* one F atom on free-standing pristine monolayer h-BN: r2SCAN+rVV10 (remark: barely checked against measurements) E_b (most stable site, vs. free atom, positive when bound) 1.63 eV, energy relative to ½ F2 (at its deepest site) -0.79 eV
* amorphous SiO2 with 1.4 free OH per nm², one impact of a neutral 15 eV Ar atom, incident along the normal, aimed at a point 0.1 Å from the highest Si atom, on a line that passes 1.28 Å from O at the top and 1.96 Å from H 0.1 Å above the top, slab at 0 K, at the moment of the greatest force on the projectile: r2SCAN molecular dynamics (remark: one trajectory, not a mean; a learned potential made the glass) instantaneous force on the projectile 18.5 eV/Å, d(projectile–nearest Si) 1.76 Å, projectile depth d below the host's uppermost atom (d < 0 above it) -0.65 Å, projectile's kinetic energy 2.36 eV
* reaction Al(N(CH3)2)* + H* → Al* + HN(CH3)2* on Al-terminated θ-CuAl2(001): optB88-vdW//rev-vdW-DF2 (remark: this method puts whole depositions too far uphill) reaction energy with each species adsorbed separately -0.02 eV
* beta-trisilicon tetranitride, nearest-neighbor Ge_Si–H_i pair, q = -1: DFT (r2SCAN) Bader effective charge of an individual N atom at a distance of 1.7 Å from the defect center -2.16 e, mean Bader charge on 2 N atoms at 1.8 Å from the defect centre -2.15 e, Bader effective charge of an individual N atom at a distance of 2.2 Å from the defect center -2.04 e, mean Bader charge on 2 Si atoms at 2.8 Å from the defect centre 3.10 e, mean Bader charge on 4 Si atoms at 3.0 Å from the defect centre 3.10 e, Bader effective charge of an individual Si atom at a distance of 3.2 Å from the defect center 3.12 e
* Ce-doped t-ZrO2 (P42/nmc, 6.25% Ce on cation sites), coherent with the (001) plane of the polar phase at 0% biaxial strain, in its own most stable orientation, one SQS supercell (Zr30Ce2O64): DFT (r2SCAN) (remark: not checked against measurements) shortest axis of the pseudocubic unit cell 5.098 Å, middle pseudocubic lattice parameter 5.112 Å, maximum pseudocubic lattice parameter 5.305 Å
* osmium (space group P63/mmc): RPBE on rescaled r2SCAN geometries (remark: not checked against measurements) bulk ballistic G/A along [0001] (T = 300 K) 1.41 ×10¹⁵ S/m²
* alpha-gallium sesquioxide (space group R-3c), Sb_Ga, neutral charge state, defect density 1×10²⁰ cm⁻³: r2SCAN + T-matrix and Boltzmann transport (remark: this method missed its lab check) phonon thermal conductivity normal to the c-axis at room temperature 13.9 W/m·K, lattice contribution to the thermal conductivity in the c direction at room temperature 14.2 W/m·K
* amorphous InGaZnO_x (In/Ga/Zn molar ratio 4/2/3), O atom (bonded to 2 In, 1 Ga and 1 Zn; 3.70 Å from the defect) at an O vacancy (charge +2; the missing O was bonded to 2 In and 2 Ga; nearest metals Ga at 2.3 Å, In at 2.3 Å, Ga at 2.6 Å, In at 2.6 Å and In at 3.4 Å): HSE06 on r2SCAN geometries (remark: such values missed their lab check; a learned potential made the glass; the sign means little, as η is near 1) ¹⁷O quadrupole coupling C_Q (eQV_zz/h) 2.64 MHz
* bare Pt(111) slab, Ru atom (in O3Ru; bonded to 3 O, and to Pt of the surface) of the adsorbed product of the step RuO4 → RuO3* + O*, adsorption density 0.94 nm⁻²: r2SCAN on r2SCAN+rVV10 geometries (remark: the program warned about the relaxation's electronic state; the product may have lower forms) ground-state q_Bader(Ru) 1.56 e, net Bader charge of the core-ionized ruthenium atom, core-hole charge included 1.11 e, change in adsorbate Bader electron population from the ground state to the core-hole state (overestimates electron transfer) 1.16
* F impurity in the coherent twin boundary (Σ3 [1-10](111) symmetric tilt) of FCC Cu, occupying Cu lattice sites, 1.51 solutes per nm²: r2SCAN + Landauer transport (remark: this method missed its lab check on pure metals' clean boundaries; the solute hardly binds there; the solute's site lies off the boundary plane; may not be converged) solute-induced increase in specific grain boundary resistance 0.158 fΩ m², resistance-area product 0.183 fΩ m², average probability of electron reflection 17.0 %, ballistic Landauer conductance per unit area 0.9263 ×10¹⁵ S/m²
* hydroxylated α-Al2O3(0001), with 15.3 bridging OH per nm², F atom (bonded to P; accepting 2 H bonds from O; one of 4 alike) of intact adsorbed PF5, coverage 0.73 per nm²: PBEsol ΔSCF on r2SCAN+rVV10 geometries (remark: its lab check passed, but had no case like this; at best metastable, as a reacted form is lower; a bond of the surface opens) F 1s XPS binding energy referred to the vacuum level of the surface before adsorption and calibrated to a single measured peak 690.84 eV
* reaction NH3* + Cl* → NH2* + HCl* on Mo/Si-terminated tetragonal MoSi2(110): harmonic transition-state theory on rev-vdW-DF2 (remark: this method missed its lab check on barriers) log10 of the forward rate coefficient in s⁻¹ per surface site at 200 °C, for unit coverages of the reactants -3.0, log10 of the forward rate coefficient in s⁻¹ per surface site at 300 °C, for unit coverages of the reactants -0.5, log10 of the forward rate coefficient in s⁻¹ per surface site at 400 °C, for unit coverages of the reactants 1.3, log10 of the reverse rate constant in s⁻¹ at 300 °C, per site at unit coverages 10.1
* nickel monosilicide (space group Pnma), V_Si: RPBE + transition-state theory with r2SCAN vibrations (remark: the same calculation in r2SCAN missed its lab check on diffusion in compounds) log10 D_d ∥ a (defect diffusivity in cm²/s, T = 300 °C) -13.5
* B interstitial at the coincidence-site-lattice interface between RuAl(110) and Ti-terminated TiN(111), energetically preferred interstitial site, solute coverage of one atom per 1.64 nm², surface unit cells matched 13:21, relative rotation 11.3°, 1.7% and -1.2% strain on TiN: DFT (r2SCAN) (remark: not checked against measurements; an idealized interface, with no sites tried inside the TiN) E_seg relative to a bulk RuAl interstitial site (negative = bound) -1.05 eV
* Ru(0001), with a quarter layer of O in hcp hollows (2×2), reaction TiCl4 → TiCl3* + Cl* (dissociative adsorption), 1.01 nm² cell: transition-state theory on RPBE//r2SCAN+rVV10 (remark: r2SCAN+rVV10 missed its lab check on barriers; the saddle may be that of another motion) log10 of the surface reaction rate constant in s⁻¹, starting from the adsorbed state, at 100 °C 8.5, log10 of the surface reaction rate constant in s⁻¹, starting from the adsorbed state, at 200 °C 9.3, log10 of the surface reaction rate constant in s⁻¹, starting from the adsorbed state, at 300 °C 9.9, log10 of the surface reaction rate constant in s⁻¹, starting from the adsorbed state, at 400 °C 10.3
* amorphous InGaZnO4 cooled from the melt at 3 K/ps, Zn atom (bonded to 4 O; 3.48 Å from the defect) at an O vacancy holding one H (charge -1; as H on metal; the missing O was bonded to 1 In, 1 Ga and 2 Zn; nearest metals Zn at 1.6 Å, Zn at 1.9 Å, Ga at 2.2 Å, In at 2.6 Å and Ga at 3.0 Å): DFT (r2SCAN) (remark: not checked against measurements; a learned potential made the glass; metals trap two of the electrons, and in HSE06 such forms are almost never as stable as charge +1; without the cell's charged background, about 0.2 eV higher per unit of positive charge; with the core hole its sign may differ) initial-state chemical shift of the Zn 1s binding energy from its mean in the defect-free film 0.27 eV, initial-state contribution to the Zn 1s binding energy shift, referenced to the same atom with no defect present 0.21 eV
* elemental silicon-I, nearest-neighbor Al_Si–Sn_Si pair, minimum-energy configuration at every charge state: DD-r2SCAN lowest principal value of the force dipole tensor at defect charge q = 0 (positive when it dilates the crystal) 4.9 eV, second-largest principal component of the elastic dipole tensor for charge state 0 (positive if the defect expands the lattice) 13.0 eV, highest principal component of the elastic dipole tensor, P_max (charge state 0, positive for expansion of the host) 13.0 eV
* Ni(C2H5)Cl* on Ni(111): r2SCAN+rVV10//rev-vdW-DF2 (remark: the same calculation in rev-vdW-DF2 missed its lab check) formation energy referenced to solid Ni and gas-phase CH4, HCl and H2 0.38 eV
* bare W(110), reaction C6H13S* → C6H13* + S* at a full inhibitor layer of hexanethiol (bound by HexSH → C6H13S* + ½ H2; 6.1 per nm²), 1.48 nm² cell: transition-state theory on optB88-vdW//r2SCAN+rVV10 (remark: r2SCAN+rVV10 missed its lab check on layers' densities and losses; the reference surface relaxed to a lower form) Arrhenius activation energy of the forward reaction at 250 °C 0.46 eV, log10 of the first-order rate constant of the forward reaction in s⁻¹ at 250 °C 8.7, log10(forward TOF / s⁻¹) at 250 °C, without the back reaction 8.7
* LiNbO3-type lithium metatantalate, B_Ta, μ_i = μ_i(pure element) for every species: r2SCAN with HSE06 band edges (remark: not checked against measurements) defect formation energy E^f for a mid-gap Fermi level 5.67 eV, favored charge state for the Fermi level at the gap center -2 e
* oxygen vacancy in amorphous indium–gallium–zinc oxide (In:Ga:Zn atomic ratio 1:4:1), 174-atom supercell, sample 2, E_F at the CBM, referenced to ½O2: HISS (remark: a learned potential made the glass; not checked against measurements) formation energy at the most stable site in charge state +2 4.08 eV, formation energy at the most stable site in charge state 0 3.03 eV
* isolated neutral Be–Pb atom pair, most stable electronic state found, E = 0 for the dissociated atoms: scalar-relativistic Hartree-Fock (remark: not checked against measurements) two-body interaction energy at 0.15 Å separation 9428.0 eV, two-body interaction energy at 0.2 Å separation 5251.8 eV, two-body interaction energy at 0.25 Å separation 3265.1 eV, two-body interaction energy at 0.3 Å separation 2165.5 eV, two-body interaction energy at 0.35 Å separation 1484.5 eV, two-body interaction energy at 0.4 Å separation 1046.7 eV
* NH3* → NH2* + H* on Mo(110) already carrying 1.7 × 10¹⁴ (CH3)3CN/cm², 1.75 nm² of surface per periodic cell: RPBE//rev-vdW-DF2 (remark: the clean surface's cell may differ in width) difference in gas-referenced transition-state energy between the covered and clean surfaces (covered − clean) 0.01 eV
* O vacancy near the interface of a-Al2O3 on In2O3(001) in the bixbyite (Ia-3) structure, 1.9 Å deep in the a-Al2O3 layer measured from interface 2, bonded to 3 Al: HISS (remark: one site in one model; one charge is only metastable; a lower structure may be missing; the same calculation in HSE06 missed its lab check) +2/+1 transition level above the VBM of bixbyite In2O3 5.84 eV, +2/0 transition level above the VBM of bixbyite In2O3 5.22 eV
* isolated neutral Ir–Au atom pair, spin-polarized (unrestricted), lowest state found: scalar-relativistic r2SCAN number of excess majority-spin electrons at a distance of 1.2 Å 2, number of excess majority-spin electrons at a distance of 1.3 Å 2, number of excess majority-spin electrons at a distance of 1.4 Å 2, number of excess majority-spin electrons at a distance of 1.5 Å 2, number of excess majority-spin electrons at a distance of 1.6 Å 2, number of excess majority-spin electrons at a distance of 1.8 Å 2
* CH3CCH2 adsorbate on the Co/Si-terminated CoSi(100) facet: rev-vdW-DF2 minimum bond length from adsorbed-species carbon to surface cobalt 2.08 Å, minimum bond length from adsorbed-species carbon to surface silicon 1.90 Å, longest C-H bond length in the adsorbate 1.10 Å, longest carbon-carbon bond length in the adsorbate 1.51 Å
* wurtzite Al0.75Sc0.25N with Hf on 6.25% of the cation sites and compensating vacancies on 2.08% of the cation sites, (0001) film at 0% biaxial strain, one quasi-random Al32Sc12Hf3N48 cell: DFT (PBEsol) (remark: the same calculation in r2SCAN+rVV10 missed its lab check) ε_xx^∞ (x ⊥ c) 5.43, electronic dielectric constant along [0001] 5.81
* hexagonal lanthanum sesquioxide (space group P-3m1), Ru_i: DD-RSH-CAM (remark: a lower state may be missing; less sure for a partly filled d or f shell; r2SCAN misplaces the host's 4f levels; the host's gap may be too wide; this method missed its lab check) (0/+1) defect level above the top of the valence band 4.64 eV, donor ionization energy (0/+1) 1.64 eV
* monoclinic hafnium(IV) oxide, Ni_Hf, charge -2, spin 1, about C1 symmetry, nucleus: O with 3 Hf at 2.10 to 2.19 Å and 1 Ni at 2.20 Å, 2.2 Å from the atom with the most spin: r2SCAN on HSE06 geometries (remark: in a test radical the isotropic part was over 25% off the all-electron value) isotropic hyperfine interaction with the oxygen-17 nucleus -17.1 MHz, A_dip(¹⁷O) (A∥ = A_iso + 2A_dip) -3.38 MHz
* one He atom on free-standing monolayer 1H-MoS2 with two neighbouring S vacancies in the upper face: HSE06-D3(BJ) on r2SCAN+rVV10 geometries (remark: r2SCAN+rVV10 missed its lab check on the few such cases measured) adsorption energy (in its physisorption well on the upper side, negative if bound) -0.033 eV
* B4 zinc monoxide, Ru_Zn, charge +1, spin 5/2, about C3v symmetry, nucleus: O with 4 Zn at 1.97 to 2.01 Å, 3.19 Å from the atom with the most spin: r2SCAN on HSE06 geometries nuclear quadrupole coupling constant of ¹⁷O 0.28 MHz, Voronoi atomic spin population ρ 0.007 electrons
* isolated neutral Rh–Au atom pair, lowest-energy electronic solution found: scalar-relativistic r2SCAN energy of the next electron configuration found above the lowest at 0.4 Å separation 0.92 eV, energy of the next electron configuration found above the lowest at 0.45 Å separation 0.14 eV, energy of the next electron configuration found above the lowest at 0.5 Å separation 0.73 eV, energy of the next electron configuration found above the lowest at 0.6 Å separation 0.50 eV, energy of the next electron configuration found above the lowest at 0.7 Å separation 0.16 eV, energy of the next electron configuration found above the lowest at 0.8 Å separation 0.31 eV